At the rSCAN level, Y<sub>2</sub>Rh<sub>4</sub>Al<sub>3</sub>Ga (Amm2) (remark: doubtful: it includes the strain energy of another functional's geometry) shows an energy of mixing from YRh2Ga2 and YRh2Al2 in the I4/mmm structure of -5.561 meV/atom.